At the vdW-DF level, 1T-TiSe2 (P-3m1) (-1.5% uniaxial strain along [1-100]) shows a D(E) averaged from about 0.2 eV below to about 0.2 eV above EF of 0.284 states/eV per atom, a mean carrier speed at the Fermi energy of 2.923 10⁵ m/s, an E(ε) − E(0) of 1.791 meV/atom and a uniaxial tensile stress (negative in compression) of -1.500 GPa.